Simulation summary

Zr3HfN2 (space group Amm2) | WC | density of states within about 0.2 eV of the Fermi level 0.492 states/eV per atom
Hf4InGaC2 (space group P-6m2) | r2SCAN-L | density of states within about 0.2 eV of the Fermi level 0.272 states/eV per atom
MgZnGa6 (space group P4/mmm) | HSE06 | density of states within about 0.2 eV of the Fermi level 0.325 states/eV per atom
GaAlNAs (space group P2221) | LDA (remark: doubtful: the average over energy may be far from the value at the Fermi level itself, and can even change the other way) | density of states within about 0.2 eV of the Fermi level 0.171 states/eV per atom
ScNiGa (space group P63/mmc) | TPSS | density of states within about 0.2 eV of the Fermi level 0.516 states/eV per atom
V3Mo5 (space group Im-3m) | PBEsol | density of states within about 0.2 eV of the Fermi level 0.538 states/eV per atom | shear modulus (Hill average) 95.69 GPa | Young's modulus (Hill average) 255.1 GPa | elastic constant C11 445.6 GPa | elastic constant C12 158.8 GPa | elastic constant C44 72.60 GPa
NbGa (space group Cmcm), -1% biaxial strain in the (010) plane | rSCAN (remark: doubtful: the average over energy may be far from the value at the Fermi level itself, and can even change the other way) | density of states within about 0.2 eV of the Fermi level 0.243 states/eV per atom
Ti3Mo (space group P4/nmm) | HSE06 (remark: doubtful) | density of states within about 0.2 eV of the Fermi level 1.191 states/eV per atom
Zr3S2Se4 (space group P3m1), keeping the Ti3S2Se4 lattice | OFR2 | density of states within about 0.2 eV of the Fermi level 0.145 states/eV per atom
Ru7Ir (space group P-6m2) | r2SCAN+SOC | density of states within about 0.2 eV of the Fermi level 0.742 states/eV per atom
Pt3AuInSn (space group P3m1) | N12 | density of states within about 0.2 eV of the Fermi level 0.415 states/eV per atom
Ta2NbWRu2 (space group Cmmm), P = 20 GPa | mBEEF | density of states within about 0.2 eV of the Fermi level 0.595 states/eV per atom
Y2FeZnC (space group P4/mmm), +3.6% uniaxial strain along [110], other dimensions held | HSE12s | density of states within about 0.2 eV of the Fermi level 0.411 states/eV per atom | energy relative to the unstrained cell 10.66 meV/atom | uniaxial stress, positive in tension 5.263 GPa
La3AlO (space group Pm-3m) | r²SCAN | density of states within about 0.2 eV of the Fermi level 0.556 states/eV per atom | shear modulus (Hill average) 41.64 GPa | Young's modulus (Hill average) 104.4 GPa | elastic constant C11 133.6 GPa | elastic constant C12 39.34 GPa | elastic constant C44 38.34 GPa
HfVAl6 (space group P4/mmm) | r²SCAN | density of states within about 0.2 eV of the Fermi level 0.273 states/eV per atom
Sc3NiCu2 (space group Cmmm) | v2-sregTM | density of states within about 0.2 eV of the Fermi level 0.686 states/eV per atom
BaLaSn2Ge2 (space group P-3m1) | r2SCAN+D3(BJ) | density of states within about 0.2 eV of the Fermi level 0.455 states/eV per atom
MoAl (space group Pmma) | r²SCAN | density of states within about 0.2 eV of the Fermi level 0.556 states/eV per atom | mean Fermi velocity 5.143 10⁵ m/s
TiIrGe (space group P-6m2), +1.5% [0001] uniaxial strain, lateral dimensions fixed | optB88-vdW | density of states within about 0.2 eV of the Fermi level 0.744 states/eV per atom | mean Fermi velocity 3.791 10⁵ m/s | energy relative to the unstrained cell 3.771 meV/atom | uniaxial stress, positive in tension 4.459 GPa
TiAl3-type TaPd3, (001) biaxial strain, ε = +1.5% | r²SCAN | density of states within about 0.2 eV of the Fermi level 0.352 states/eV per atom | mean Fermi velocity 5.457 10⁵ m/s | energy relative to the unstrained cell 6.804 meV/atom | mean in-plane stress, positive in tension 4.536 GPa
Mn3FeNi2 (space group P4/mmm), +3% equibiaxial strain in (110), other strain components zero | BLYP (remark: doubtful: the cells may be in different spin or electronic states, so their differences needn't come from the stated change) | density of states within about 0.2 eV of the Fermi level 1.067 states/eV per atom | spin polarisation near the Fermi level -14.50 % | largest spin moment on one atom 3.503 μB
CuGeP2 (space group I-42d) | LDA | density of states within about 0.2 eV of the Fermi level 0.493 states/eV per atom
VAu (space group Pmma) | optB88-vdW | density of states within about 0.2 eV of the Fermi level 1.028 states/eV per atom | mean Fermi velocity 2.614 10⁵ m/s
Sn2SSeTe2 (space group P3m1), +2% equibiaxial strain in (0001), other strain components zero | LDA (VWN) | density of states within about 0.2 eV of the Fermi level 0.344 states/eV per atom
RhPt2Pd (space group P4/mmm) | HSE06 | density of states within about 0.2 eV of the Fermi level 1.156 states/eV per atom | mean Fermi velocity 3.887 10⁵ m/s | shear modulus (Hill average) 58.30 GPa | Young's modulus (Hill average) 162.2 GPa | elastic constant C11 299.4 GPa | elastic constant C12 222.5 GPa
Ge5Sn (space group I-4m2) | r²SCAN | density of states within about 0.2 eV of the Fermi level 0.016 states/eV per atom
EuFeCoP2 (space group I-4m2) | PBEsol | density of states within about 0.2 eV of the Fermi level 0.768 states/eV per atom | spin polarisation near the Fermi level 33.49 % | largest spin moment on one atom 6.665 μB
HfTiAu2 (space group P4mm), -2.25% biaxial strain in the (001) plane | r2SCAN+D3(BJ)-ATM | density of states within about 0.2 eV of the Fermi level 0.477 states/eV per atom | mean Fermi velocity 4.756 10⁵ m/s | energy relative to the unstrained cell 11.15 meV/atom | mean in-plane stress, positive in tension -4.281 GPa
RhPt2Zn4 (space group I4/mmm) | PBEsol (remark: doubtful) | density of states within about 0.2 eV of the Fermi level 0.320 states/eV per atom
PdNiGaAl (space group P4mm) | SCAN | density of states within about 0.2 eV of the Fermi level 0.347 states/eV per atom | mean Fermi velocity 8.003 10⁵ m/s
Sr2ZnIn3 (space group Cm) | BLYP | density of states within about 0.2 eV of the Fermi level 0.365 states/eV per atom
WAlO4 (space group Cmmm), (001) biaxial strain, ε = -2% | r2SCAN+SOC | density of states within about 0.2 eV of the Fermi level 0.154 states/eV per atom